Compound; Symmetry; Method; Remark; Result
(013) NiZn2 surface; Pnma, orthorhombic; RPBE; on (013), nearest to Ni and Zn; "DFT-RPBE CO2 dissociation barrier starting from the gas-phase molecule 1.1 eV; DFT-RPBE transition state energy for dissociative chemisorption of CO2 1.10 eV; dissociative chemisorption energy of CO2 with fragments on neighbouring sites at the RPBE level 0.22 eV"
(110) MgSnSb2 surface; I-42d, tetragonal; RPBE; on (110), C next to Sb, O to Mg; "DFT-RPBE CO2 dissociation barrier starting from the gas-phase molecule 1.06 eV; activation barrier Ea for CO2(ads) dissociation calculated with the RPBE functional 1.15 eV; DFT-RPBE transition state energy for dissociative chemisorption of CO2 1.06 eV"